| Compound | Space group | experimental value | Method | Polycrystalline longitudinal sound velocity [km s⁻¹] | Transverse acoustic velocity v_T in polycrystalline form [km s⁻¹] | Debye temperature (elastic) [K] |
|---|---|---|---|---|---|---|
| Al12Ni | Im-3 | - | EAM (force field) | 6.616 | 3.056 | 393.8 |
| Al6AsN5 | P31m | - | DFT (PBEsol) | 9.055 | 5.126 | 742.5 |
| Fe2RuCaBa2O9 | P-3m1 | - | DFT (PBEsol) | 6.536 | 3.559 | 520.5 |
| Sr4O3 | P-43m | - | DFT (PBEsol) | 4.135 | 1.956 | 221.6 |
| Cd2ZnBeSeTe3 | Cm | - | DFT (PBEsol) | 3.639 | 1.860 | 204.8 |
| GaInLaCa | F-43m | - | MACE-MPA-0 (machine-learned potential) | 3.630 | 2.019 | 221.7 |
| GaAuZr | F-43m | - | MACE-MPA-0 (machine-learned potential) | 4.063 | 1.904 | 231.4 |
| Al2Ga5N5AsP | Cm | - | PET-MAD-S 1.6 (machine-learned potential) | 7.032 | 3.991 | 555.2 |
| AlAuTi | F-43m | - | HSE06 hybrid DFT | 5.172 | 2.782 | 349.7 |
| rock-salt ScN | Fm-3m | Debye temperature 721 K | PET-OMat-S (machine-learned potential) | 9.698 | 5.993 | 871.1 |
| MnCuBaSe3 | Cmcm | - | DFT (PBEsol) | 3.675 | 1.839 | 219.3 |
| ordered In0.375Ga0.125Al0.5Sb0.375As0.625 | Pm | - | MACE-MPA-0 (machine-learned potential) | 4.306 | 2.299 | 252.0 |